Calculated properties

According to r2SCAN+rVV10 with HSE06 band edges, a CaF<sub>2</sub>(111)/MgSe(100) heterostructure has a hole barrier from CaF<sub>2</sub> into MgSe of -5.44 eV and an electron barrier from MgSe into CaF<sub>2</sub> of 1.51 eV.
According to r2SCAN+rVV10 with HSE06 band edges, a Rb<sub>2</sub>Te(111)/MoSe<sub>2</sub>(0001) heterostructure has a hole barrier from Rb<sub>2</sub>Te into MoSe<sub>2</sub> of 0.947 eV and an electron barrier from MoSe<sub>2</sub> into Rb<sub>2</sub>Te of 2.07 eV.
At the r2SCAN+rVV10 with HSE06 band edges level, a BaS(100)/CsPbF<sub>3</sub>(100) heterostructure shows a hole barrier from BaS into CsPbF<sub>3</sub> of 0.603 eV and an electron barrier from CsPbF<sub>3</sub> into BaS of 0.907 eV.
According to r2SCAN+rVV10 with HSE06 band edges, a LiCl(100)/GeSe(100) heterostructure has a hole barrier from LiCl into GeSe of -2.92 eV and an electron barrier from GeSe into LiCl of 3.64 eV.
At the r2SCAN+rVV10 with HSE06 band edges level, C2/c BiVO4(010) on C2/c LuNbO4(010) shows a hole barrier from BiVO<sub>4</sub> into LuNbO<sub>4</sub> of 0.985 eV and an electron barrier from LuNbO<sub>4</sub> into BiVO<sub>4</sub> of -1.08 eV.
At the r2SCAN+rVV10 with HSE06 band edges level, a BP(111)B/AlN(0001)A heterostructure shows a hole barrier from BP into AlN of 2.84 eV and an electron barrier from AlN into BP of -0.857 eV.
At the r2SCAN+rVV10 with HSE06 band edges level, a SrO(100)/NiBr<sub>2</sub>(0001) heterostructure shows a hole barrier from SrO into NiBr<sub>2</sub> of 1.17 eV and an electron barrier from NiBr<sub>2</sub> into SrO of 2.66 eV.
At the r2SCAN+rVV10 with HSE06 band edges level, a SiC<sub>2</sub>N<sub>4</sub>(110)/ZnSe(110) heterostructure shows a hole barrier from SiC<sub>2</sub>N<sub>4</sub> into ZnSe of -0.811 eV and an electron barrier from ZnSe into SiC<sub>2</sub>N<sub>4</sub> of 2.41 eV.
According to r2SCAN+rVV10 with HSE06 band edges, R-3m KErS2(10-14) on Cmc21 BaMgF4(010) (remark: 4f levels left out) has a hole barrier from KErS<sub>2</sub> into BaMgF<sub>4</sub> of 5.17 eV and an electron barrier from BaMgF<sub>4</sub> into KErS<sub>2</sub> of -1.09 eV.
According to r2SCAN+rVV10 with HSE06 band edges, a CaMg<sub>2</sub>N<sub>2</sub>(0001)/AlN(0001)A heterostructure has a hole barrier from CaMg<sub>2</sub>N<sub>2</sub> into AlN of 1.66 eV and an electron barrier from AlN into CaMg<sub>2</sub>N<sub>2</sub> of -0.681 eV.
According to r2SCAN+rVV10 with HSE06 band edges, a SiO<sub>2</sub>(100) [I-42d]/BaSnO<sub>3</sub>(110) heterostructure has a hole barrier from SiO<sub>2</sub> into BaSnO<sub>3</sub> of -1.53 eV and an electron barrier from BaSnO<sub>3</sub> into SiO<sub>2</sub> of 3.72 eV.
According to r2SCAN+rVV10 with HSE06 band edges, a CsCl(110)/BaZnO<sub>2</sub>(01-12) heterostructure has a hole barrier from CsCl into BaZnO<sub>2</sub> of -1.19 eV and an electron barrier from BaZnO<sub>2</sub> into CsCl of 1.42 eV.
According to r2SCAN+rVV10 with HSE06 band edges, Fm-3m KCl(100) on Fm-3m LiH(100) has a hole barrier from KCl into LiH of -2.46 eV and an electron barrier from LiH into KCl of 0.166 eV.
According to r2SCAN+rVV10 with HSE06 band edges, a Lu<sub>2</sub>Si<sub>2</sub>O<sub>7</sub>(010)/Y<sub>2</sub>Si<sub>2</sub>O<sub>7</sub>(010) heterostructure, fit 2 has a hole barrier from Lu<sub>2</sub>Si<sub>2</sub>O<sub>7</sub> into Y<sub>2</sub>Si<sub>2</sub>O<sub>7</sub> of -0.0953 eV and an electron barrier from Y<sub>2</sub>Si<sub>2</sub>O<sub>7</sub> into Lu<sub>2</sub>Si<sub>2</sub>O<sub>7</sub> of 0.0119 eV.
At the r2SCAN+rVV10 with HSE06 band edges level, a Li<sub>2</sub>O(111)/hexagonal BN(0001) heterostructure shows a hole barrier from Li<sub>2</sub>O into BN of 1.55 eV and an electron barrier from BN into Li<sub>2</sub>O of 2.70 eV.
According to r2SCAN+rVV10 with HSE06 band edges, a tetragonal ZrO<sub>2</sub>(101)/Li<sub>2</sub>Se(111) heterostructure has a hole barrier from ZrO<sub>2</sub> into Li<sub>2</sub>Se of -2.46 eV and an electron barrier from Li<sub>2</sub>Se into ZrO<sub>2</sub> of -0.446 eV.